Computed values

Task: estimate the PBE result for C2HfSi (P3m1).
Answer: volume 13.3 Å³/atom